Calculated properties

tetragonal SnP by r²SCAN (remark: not checked against measurements) -> aa component of the squared intraband plasma frequency, (ħω_p,aa)² 78.0 eV², ħ²ω_p² (Drude, E ∥ c) 8.30 eV²
cubic GaPtLi2 (space group F-43m) by r²SCAN (remark: not checked against measurements) -> squared Drude plasma energy 57.1 eV²
tetragonal Ni2LuSi2 (space group I4/mmm) by RPBE (remark: not checked against measurements) -> aa component of the squared intraband plasma frequency, (ħω_p,aa)² 19.5 eV², ħ²ω_p² (Drude, E ∥ c) 35.1 eV²
hexagonal close-packed Zn by RPBE (remark: not checked against measurements) -> aa component of the squared intraband plasma frequency, (ħω_p,aa)² 74.3 eV², ħ²ω_p² (Drude, E ∥ c) 89.3 eV²
CrB-type NbB by r2SCAN + SOC (remark: not checked against measurements) -> aa component of the squared intraband plasma frequency, (ħω_p,aa)² 17.2 eV², square of the intraband plasma energy along the b axis 25.9 eV², ħ²ω_p² (Drude, E ∥ c) 26.8 eV²
bcc W by RPBE (remark: not checked against measurements) -> squared Drude plasma energy 53.0 eV²
C49 HfSi2 (space group Cmcm) by r²SCAN (remark: not checked against measurements) -> aa component of the squared intraband plasma frequency, (ħω_p,aa)² 18.4 eV², square of the intraband plasma energy along the b axis 7.29 eV², ħ²ω_p² (Drude, E ∥ c) 21.7 eV²
HfCo2Si2 (space group I4/mmm) by r²SCAN (remark: not checked against measurements) -> aa component of the squared intraband plasma frequency, (ħω_p,aa)² 14.3 eV², ħ²ω_p² (Drude, E ∥ c) 32.9 eV²